[rev-vdW-DF2//r²SCAN+rVV10] β-Si3N4(0001) with 6.0 Cl and 6.0 NH per nm², etch step (*N)2SiCl2 + HF(g) → (*N)SiCl2F + *NH (HF breaking the Si-N back bond; once the site has reacted with 1 HCl; the site also has a dative bond to *NH2), 1.50 nm² cell (remark: not checked against measurements; other bonds change too): product energy relative to the separated reactants at the best site found = -2.02 eV
[r²SCAN+rVV10] α-cristobalite SiO₂(101) surface with 4.9 single silanol groups per nm², band of the antisymmetric Mo-Cl stretch of Cl bonded to Mo (one mode per cell) at the reacting site after the step O-MoCl4* + N2H4 → O-MoCl3(NHNH2)* + HCl (earlier: MoCl5 binds at O-H and loses Cl as HCl), lateral cell size 1.6 nm² (remark: the product may have lower forms): d_avg of the bonds involved in the stretching mode = 2.264 angstrom, Cartesian IFC between the bonded atoms in the bond direction = 14.1 eV/Å², contribution of the assigned motion to the band = 74 %
[r²SCAN+rVV10] bilayer of BiTeCl (Cl-Bi-Te from the bottom) on BiTeCl (Te-Bi-Cl from the bottom) with its upper layer shifted 1/6 of the cell's long diagonal from AbC CaB stacking, lateral sites named A, B, C from below, anions in upper case, cations in lower case, AbC AbC at 1/3 (remark: not checked against measurements): stacking energy relative to AbC AbC = 58.00 meV per unit cell, interlayer distance between facing atomic planes = 3.286 angstrom
[r²SCAN-D4/SMD//B3LYP-D4] aqueous reaction of the OH⁻ ion with SnF₃-NHSn(OH)₃ (a model cluster for the oxidised surface of tin nitride) that breaks the Sn–N bond, with 3 extra water molecules treated explicitly, 1 mol L⁻¹ etchant, via hydrolysis (remark: this method missed its lab check; no saddle was found, so a constrained structure stands in for it; includes the metal's uptake of water; the metal may hold too few waters; forms with a further bridge, which can be much lower, were left out): ΔG‡ (Sn–N cleavage, 25 °C, vs. separated reactants) = -168.7 kJ/mol
[LC-ωPBE-D3(BJ)/SMD//B3LYP-D4] hydrolysis of the B-O bond in B(OH)₂-OSi(OH)₃ (a borosilicate glass cluster model) by water in aqueous solution, 1 extra explicit H2O, pure water, associative mechanism (remark: this method missed its lab check): ΔG(separated reactants → reactant complex) at 25 °C = 15.2 kJ/mol, relative Gibbs energy of TS1 (B-O formation, 25 °C, separated reactants taken as zero) = 44.2 kJ/mol, free energy of the adduct intermediate relative to the isolated reactants at 25 °C = 39.2 kJ/mol, free energy at 25 °C of the transition state TS2 for B–O cleavage with 2-fold H transfer relative to the reactants at infinite separation = 79.3 kJ/mol, free energy of the product complex with respect to the isolated reactants at 25 °C = 18.9 kJ/mol
[HISS] substitutional C on the Si site near the interface of SiO₂ on the polar faces of 4H-SiC, model 3, Si-face (0001) 4H-SiC/a-SiO₂ interface 1, site 4.1 Å into the SiO₂, bonded to 4 O (remark: one site in one model; shallow levels aren't counted; includes a wider rearrangement of the stack): charge state of lowest formation energy for E_F from E_v to E_c of 4H-SiC = 0.00 e
[r²SCAN molecular dynamics] tungsten(IV) selenide, Se primary knock-on atom (PKA), 2H, PKA with 3 W neighbours, 150 atoms, T = 0 K, r2SCAN+rVV10 lattice, direction [-1 0.04 0.96 0.42], 4° from the closest bond vector, passing 0.2 Å from the W atom 2.5 Å ahead: peak kinetic energy of the most energetic secondary recoil for a primary recoil of 32.6 eV = 21.0 eV, peak kinetic energy of the most energetic secondary recoil for a primary recoil of 35.7 eV = 23.4 eV
[r²SCAN ΔSCF on r²SCAN+rVV10 geometries] bare Al(111), O atom (in C5H7CuO2; bonded to C and Cu) of the adsorbed product of the step Cu(acac)2 → Cu(acac)* + acac*, coverage 0.91 per nm² (remark: not checked against measurements; the product may have lower forms): E_B(O 1s) + Φ(adsorbate-free surface) − E_B(O 1s of O bonded to 2 H in gas-phase H₂O) = -4.24 eV, initial-state O 1s binding energy shift (vs. O bound to 2 H in gaseous H₂O, work function of the adsorbate-free surface added) = 0.78 eV, final-state (FS) term of the O 1s CLS (ref. O bound to 2 H in H₂O gas, adsorbate-free surface WF added) = -5.02 eV
[HSE06] m-hafnium(IV) oxide, Sn_Hf-Sc_Hf pair, charge 0, spin 1/2, about C1 symmetry, nucleus: Hf with 7 O at 2.04 to 2.23 Å, 2.23 Å from the atom with the most spin: atomic spin population (Voronoi partitioning) = -0.012 electrons, PAW-sphere p spin population of the atom = -0.001 electrons, d-orbital spin population in the atom's PAW sphere = -0.012 electrons
[HSE06] hafnium(IV) silicate [I4₁/amd], Cu_Hf center, charge +1, spin 2, about C1 symmetry, nucleus: Cu with 5 O at 1.93 to 2.06 Å, part of the defect and with the most spin (remark: transition-metal guests' couplings missed their lab check; a lower, rearranged state exists; much of the isotropic part may be the PAW potential's error; the orbital term is left out, and may be large): copper-63 isotropic hyperfine parameter = -139 MHz
[r²SCAN+rVV10] I/Rh(100) with 7.0 I atoms nm⁻² adsorbed on the originally clean surface, reaction HI(g) → I(surface) + 1/2 H2(g), lateral cell area of 1.15 nm² (remark: this method missed its lab check; its electronic state is in doubt; r2SCAN+rVV10's magnetism here may be an artefact): mean energy of reaction for building up this coverage from zero = -2.35 eV
[transition-state theory on r²SCAN+rVV10 with rev-vdW-DF2's prefactor] a single Nb adatom on bare RuAl(110) (remark: this method missed its lab check on barriers; the program warned about an electronic state; the slab's magnetism may be an artefact): per-path rate constant for hopping in the lowest-barrier direction at 25 °C = 1.1e-11 s⁻¹, per-path rate constant for hopping in the lowest-barrier direction at 100 °C = 5.8e-07 s⁻¹, per-path rate constant for hopping in the lowest-barrier direction at 250 °C = 0.14 s⁻¹, per-path rate constant for hopping in the lowest-barrier direction at 400 °C = 140 s⁻¹
[rev-vdW-DF2] OH adsorbed on Mo(321) already carrying 6.3 Br adatoms per square nanometre, simulation cell of 1.11 nm² in the surface plane: Bader net charge Q_ads = -0.57 e, adsorption-induced work function shift Δφ = -0.11 eV, highest harmonic wavenumber of the adsorbate = 3625 cm⁻¹
[rev-vdW-DF2//r²SCAN+rVV10] MgF2(110), ligand transfer F* + SiCl4 → Cl* + SiFCl3, which hands Cl to a top Mg atom (originally bonded to 5 F), 1.58 nm² cell (remark: not checked against measurements; the ligand ends on another atom): reaction energy at infinite separation of both reactants and products = -0.06 eV, energy to desorb the gaseous product = 0.07 eV
[r²SCAN+rVV10 with HSE06 band edges] gamma-indium(II) selenide, Crᵢ center (remark: a lower state may be missing; a charge may not be stable; a further charge may be stable): highest stable charge q = 2 e
[HSE06 (partly with r²SCAN force constants) + T-matrix and Boltzmann transport] corundum-type gallium sesquioxide, Cuᵢ center, direction-averaged, q = +1, n_def = 1e20 cm⁻³, carrier-phonon scattering not included (remark: the same calculation in r2SCAN missed its lab check on dopants that give free carriers; the defect's scattering is probably a little low; rough, as an atom is too loosely held to be harmonic): lattice thermal conductivity (T = 300 K, boundary mean free path Λ_b = 20 nm) = 5.03 W m-1 K-1, lattice thermal conductivity (T = 300 K, boundary mean free path Λ_b = 100 nm) = 7.23 W m-1 K-1, lattice thermal conductivity (T = 300 K, boundary mean free path Λ_b = 1000 nm) = 10.2 W m-1 K-1
[r²SCAN + T-matrix and Boltzmann transport] 4H-carborundum, Ag_Si center, 4H polytype, hexagonal silicon site, q = -1, 2 unpaired spins, without phonon-carrier scattering, defect density 1e20 cm⁻³, orientation-averaged (remark: this method missed its lab check on dopants that give free carriers; the defect's scattering is probably a little low; leaves out scattering by the defect's spin or reorientation; may not be converged in the phonon mesh; rough, as its electronic state depends on the k-points; the force constants are rough; sensitive to a small gap between the defect's levels): lattice thermal conductivity at 300 K with defect scattering from force-constant changes only = 132 W m-1 K-1
[HSE06 on r²SCAN geometries] amorphous Ga-Zn mixed oxide with a molar Ga-to-Zn ratio of 5:1, O atom (bonded to 3 Ga; 3.42 Å from the defect) at an O vacancy (charge +2; the missing O was bonded to 3 Ga; nearest metals Ga at 1.6 Å, Ga at 2.2 Å, Ga at 2.6 Å, Ga at 3.3 Å and Ga at 3.4 Å) (remark: such values missed their lab check; a learned potential made the glass; includes a lasting rearrangement of the glass; the sign means little, as η is near 1): ¹⁷O quadrupolar coupling constant C_Q = 4.73 MHz
[r²SCAN+rVV10] La₂Hf₂O₇ (amorphous), reaction Hf-O + HF → Hf-F + H-O of one molecule with one Hf-O bond, at one 2.3 Å bond picked as typical, with the attacked Hf bonded to 7 O, and the leaving O to 3 Hf and 2 La at angles of 80°, 93°, 99° and 159° to the bond, before the molecule comes (remark: a learned potential made the glass): partial charge of the attacked hafnium from Bader analysis = 2.62 e, AIM charge on the departing oxygen atom = -1.37 e
[HSE06 on r²SCAN geometries] amorphous In-Ga-Zn oxide (In:Ga:Zn = 3:2:1), O atom (of those within 4 Å) whose 1s level changes most at an O vacancy holding one H (charge -1; with two electrons trapped on metals) (remark: such values missed their lab check; a learned potential made the glass; most sites may ionize in a larger cell; some sites include a lasting rearrangement of the glass; most sites are probably less stable than at charge +1): size of the quadrupole coupling C_Q of ¹⁷O, mean over the 4 sites where it's bonded to 3 In = 5.28 MHz, absolute value of C_Q(¹⁷O), averaged over the 3 sites with 3 In + 1 Zn coordination = 3.06 MHz, average absolute quadrupolar coupling constant C_Q of O-17, 5 sites bonded to 1 In, 1 Ga and 1 Zn = 4.97 MHz
[r²SCAN] tetragonal rutile tin(IV) oxide, N_O center, spin state with total moment 2 μB for defect charge +3 and 1 μB for defect charge +2 (remark: it has rearranged away from the named sites; one charge is never the lowest (negative U); one charge would lose its carrier to a band; from an extrapolated curve; such barriers missed their lab check, and real ones can be far lower): classical e⁻ capture barrier (CCD curve crossing, q_initial = +3) = 0.04 eV, Marcus activation energy for electron capture by the defect in charge state +3 = 0.05 eV, ΔE_b for h⁺ capture (Marcus), initial charge state +2 = 0.41 eV
[HSE06 ΔSCF on r²SCAN geometries] amorphous In-Ga-Zn oxide (In:Ga:Zn = 2:1:2), O atom (neighbours Ga at 1.83 Å (which has 4 O), Zn at 1.91 Å (4 O), Zn at 1.97 Å (4 O); 3.27 Å from the defect) at an O vacancy holding one H (charge +1; as H on metal; the missing O was bonded to 1 In, 1 Ga and 1 Zn; nearest metals Ga at 1.7 Å, In at 2.3 Å, Zn at 2.4 Å, In at 3.3 Å and Zn at 3.3 Å) (remark: not checked against measurements; a learned potential made the glass; without the cell's charged background, about 0.2 eV higher per unit of positive charge): O 1s core-level binding energy shift relative to the O average in the defect-free film = -0.11 eV
[r²SCAN on HSE06 geometries] aluminium nitride, Pd_Al center, charge -2, spin 1/2, about Cs symmetry, nucleus: Al with 4 N at 1.81 to 1.91 Å, 3.2 Å from the atom with the most spin (remark: the isotropic part lacks core polarization): isotropic ²⁷Al HFCC = 3.06 MHz, ²⁷Al dipolar hyperfine coupling b (A_∥ = a_iso + 2b) = 0.50 MHz
[DD-PBE0 on r²SCAN geometries] an extra Y atom in silicon-rich hydrogenated amorphous silicon nitride (SiN:H) with 13% H, mean over cells' lowest sites (remark: not checked against measurements; the glass is a bond-switching model; a charge between them is left out, as it didn't stay on the guest): transition level ε(3+/1+) measured from the VBM = 0.87 eV
[rev-vdW-DF2] the reaction MoH2Cp2* → MoH2(cyclo[CCHCHCHCH])(Cp)* + H* on Mo/Si-terminated tetragonal MoSi2(110): carbon-hydrogen distance in the activated complex (bond being broken) = 1.53 angstrom, ν‡ (magnitude of the imaginary frequency, fixed slab) = 754 cm⁻¹, net atomic Bader charges summed over the adsorbate in the transition state = -0.97 e, ZPE correction to the forward barrier = -0.17 eV
[r²SCAN] H-Ge(100)(2×1) with one Ge-H bond on each dimer atom, recoil ejection of H from the surface, 1.28 nm² slab at 0 K, outermost H launched along the outward normal, 1 bond to substrate Ge (remark: on a coarse k-mesh that may miss the band edges): computed E_g (slab, before recoil) = 1.39 eV
[rev-vdW-DF2] CH₃C(CH₃)N/Ni₂Al₃(10-11) (Al-terminated): Bader net charge Q_ads = -2.33 e, ΔΦ (after minus before adsorption) at one adsorbate per 1.21 nm² = -0.20 eV, highest harmonic wavenumber of the adsorbate = 2988 cm⁻¹
[r²SCAN] tetragonal perovskite barium metatitanate, Sr_Ti center (remark: the perfect host is probably unstable at 0 K): Bader charge of the Sr atom in charge state 0 = 1.55 e, Bader charge of the Sr atom in charge state -2 = 1.52 e
[PBEsol ΔSCF on HSE06 geometries] (001)Si/Si₃N₄ structure, N atom (bonded to 3 Si at 1.75 to 1.78 Å; 2.4 Å from the defect's centre; 1.7 Å into the amorphous Si3N4 from the interface) at an N vacancy (charge +1; 1.6 Å into the amorphous Si3N4 from the interface) in a stack (remark: atoms' shifts narrowly missed their lab check; one small model of the interface): N 1s BE shift (reference: mean peak position inside the amorphous Si₃N₄, defect absent) = 0.20 eV, N 1s initial-state shift with respect to the average binding energy in the interior of the amorphous Si₃N₄ without the defect = 0.42 eV, core-hole screening part of the nitrogen 1s XPS peak shift from the mean position inside the defect-free amorphous Si₃N₄ layer = -0.22 eV
[RPBE on r²SCAN geometries] WS2, recoiling W atom, 2H polytype, bonded to 6 S, 150-atom cell at 0 K, at r2SCAN+rVV10's lattice, kicked about 3° off the line of one of its bonds, away from that neighbour, 42° from pointing at a bonded neighbour, 47° from the c axis, on a line that passes 1.3 Å from the S atom 3.8 Å ahead, one trajectory after a recoil of 20.6 eV (remark: not checked against measurements): highest potential energy of any trajectory frame, referenced to the ideal crystal = 15.40 eV
[r²SCAN] rhombohedral perovskite lanthanum aluminium oxide, V_O-V_O pair, charge 0, atom: O with 2 Al at 1.89 to 1.92 Å and 4 La at 2.57 to 2.79 Å, 2.7 Å from the defect (remark: the vacancy's electrons may be shared out unevenly): ground-state Bader charge of O = -1.58 e, Bader charge difference Δq of O (defective minus pristine crystal) = -0.03 e
[CCSD(T)//ωB97X-D3(BJ)] gas-phase dissociative ionization e⁻ + BCl3(NMe3) → BCl2(NMe3)⁺ + Cl + 2 e⁻ (remark: not checked against measurements): thermochemical threshold at 0 K = 10.11 eV